At the PBE level, InAlO3 (space group Cc) (+1.5% uniaxial strain along [010]) shows a longest In bond length in the first coordination shell of 2.178 Å and an average Poisson strain of -0.508 %.

According to LDA, InAlN2 (space group Cm) (+3% uniaxial strain parallel to [100]) has a longest In bond length in the first coordination shell of 2.157 Å and an average Poisson strain of -0.839 %.